Calculations on w-boron nitride with DFT-r2SCAN yield a modulus of the nitrogen nuclear quadrupole coupling e²Qq/h of 0.225 MHz and a highest zero-field quadrupole resonance frequency of the N nuclei of 0.169 MHz. With r2SCAN+rVV10, we obtain for BaCl₈SnZn₂ in P3̄ a modulus of the zinc nuclear quadrupole coupling e²Qq/h of 0.385 MHz, a highest zero-field quadrupole resonance frequency of the Zn nuclei of 0.115 MHz, a Sn-site V_zz of -4.98 ×10²¹ V/m² and an electric field gradient asymmetry η at the tin nucleus of 0.00. Calculations on Ti2Mn5AlB2 in P4/mbm with DFT-r2SCAN yield a modulus of the aluminum nuclear quadrupole coupling e²Qq/h of 1.29 MHz, a highest zero-field quadrupole resonance frequency of the Al nuclei of 0.388 MHz, a B-site V_zz of -0.52 ×10²¹ V/m², an electric field gradient asymmetry η at the boron nucleus of 0.12, a modulus of the boron nuclear quadrupole coupling e²Qq/h of 0.512 MHz and a highest zero-field quadrupole resonance frequency of the B nuclei of 0.257 MHz. Calculations on CrN₂Sr in Cmce with DFT-r2SCAN yield a modulus of the chromium nuclear quadrupole coupling e²Qq/h of 11.7 MHz and a highest zero-field quadrupole resonance frequency of the Cr nuclei of 6.06 MHz. Calculations on CsLuMnSe₃ in Cmcm with r2SCAN+rVV10 yield a modulus of the lutetium nuclear quadrupole coupling e²Qq/h of 686 MHz, a highest zero-field quadrupole resonance frequency of the Lu nuclei of 145 MHz, a Mn-site V_zz of -3.22 ×10²¹ V/m², an electric field gradient asymmetry η at the manganese nucleus of 0.13, a modulus of the manganese nuclear quadrupole coupling e²Qq/h of 25.7 MHz and a highest zero-field quadrupole resonance frequency of the Mn nuclei of 7.68 MHz. Calculations on magnesium hydrogen selenite (Mg(HSeO₃)₂) in P2₁/c with DFT-r2SCAN yield a modulus of the hydrogen nuclear quadrupole coupling e²Qq/h of 0.174 MHz, a highest zero-field quadrupole resonance frequency of the H nuclei of 0.138 MHz, a Se-site V_zz of -38.8 ×10²¹ V/m² and an electric field gradient asymmetry η at the selenium nucleus of 0.49. With r2SCAN+U, we obtain for BaMnO₄Rb in Pnma a modulus of the barium nuclear quadrupole coupling e²Qq/h of 60.4 MHz, a highest zero-field quadrupole resonance frequency of the Ba nuclei of 32.2 MHz, a Mn-site V_zz of 0.54 ×10²¹ V/m², an electric field gradient asymmetry η at the manganese nucleus of 0.69, a modulus of the manganese nuclear quadrupole coupling e²Qq/h of 4.28 MHz and a highest zero-field quadrupole resonance frequency of the Mn nuclei of 1.19 MHz. Calculations on BaInRhSr in R3m with r2SCAN+rVV10 yield a modulus of the indium nuclear quadrupole coupling e²Qq/h of 334 MHz and a highest zero-field quadrupole resonance frequency of the In nuclei of 55.7 MHz. Calculations on Cs₂K₄O₅Zn₂ in C2/m with DFT-r2SCAN yield a modulus of the zinc nuclear quadrupole coupling e²Qq/h of 60.4 MHz and a highest zero-field quadrupole resonance frequency of the Zn nuclei of 17.9 MHz. With DFT-r2SCAN, we obtain for GeIrO₆Pd in P3̄1c a modulus of the oxygen nuclear quadrupole coupling e²Qq/h of 7.36 MHz and a highest zero-field quadrupole resonance frequency of the O nuclei of 2.11 MHz. Calculations on BiGe₂Sr₂ in P4/mbm with r2SCAN+rVV10 yield a modulus of the germanium nuclear quadrupole coupling e²Qq/h of 48.0 MHz, a highest zero-field quadrupole resonance frequency of the Ge nuclei of 7.87 MHz, a Bi-site V_zz of -87.3 ×10²¹ V/m², an electric field gradient asymmetry η at the bismuth nucleus of 0.00, a modulus of the bismuth nuclear quadrupole coupling e²Qq/h of 891 MHz and a highest zero-field quadrupole resonance frequency of the Bi nuclei of 148 MHz. Calculations on Bi₂CuO₇S in C2/c with r2SCAN+U yield a modulus of the sulfur nuclear quadrupole coupling e²Qq/h of 1.62 MHz and a highest zero-field quadrupole resonance frequency of the S nuclei of 0.921 MHz. Calculations on Rb2GeBr5Cl in I4mm with r2SCAN+rVV10 yield a modulus of the germanium nuclear quadrupole coupling e²Qq/h of 0.685 MHz, a highest zero-field quadrupole resonance frequency of the Ge nuclei of 0.114 MHz, a Cl-site V_zz of 20.2 ×10²¹ V/m², an electric field gradient asymmetry η at the chlorine nucleus of 0.00, a modulus of the chlorine nuclear quadrupole coupling e²Qq/h of 40.0 MHz and a highest zero-field quadrupole resonance frequency of the Cl nuclei of 20.0 MHz. With DFT-r2SCAN, we obtain for ScZrRh6 in P63/mmc a modulus of the zirconium nuclear quadrupole coupling e²Qq/h of 2.37 MHz and a highest zero-field quadrupole resonance frequency of the Zr nuclei of 0.712 MHz. Calculations on Co₂CuGa₃ in P4/mmm with DFT-r2SCAN yield a modulus of the copper nuclear quadrupole coupling e²Qq/h of 5.30 MHz and a highest zero-field quadrupole resonance frequency of the Cu nuclei of 2.65 MHz. Calculations on Ni₂Sc₂Ti in Immm with DFT-r2SCAN yield a modulus of the titanium nuclear quadrupole coupling e²Qq/h of 44.1 MHz, a highest zero-field quadrupole resonance frequency of the Ti nuclei of 9.17 MHz, a Ni-site V_zz of 0.49 ×10²¹ V/m², an electric field gradient asymmetry η at the nickel nucleus of 0.95, a modulus of the nickel nuclear quadrupole coupling e²Qq/h of 1.91 MHz and a highest zero-field quadrupole resonance frequency of the Ni nuclei of 1.09 MHz.